Computed values

Compound; Symmetry; Functional; Result
D019 Mg3Sn; -; PET-OMat-S (machine-learned potential); "arithmetic mean of the Voigt and Reuss shear moduli 14.18 GPa; VRH-averaged elastic modulus E 38.20 GPa; ν_H 0.347; v_L (polycrystal) 4.152 km/s; transverse acoustic velocity v_T in polycrystalline form 2.010 km/s; Θ_D (elastic) 237.7 K"
Li2TaNbS6; R3; PW91; hole conductivity effective mass (directional harmonic mean) 0.753 mₑ